Simulation summary

* BiAsS3 (No. 160): r²SCAN+D4 formation energy -0.25 eV/atom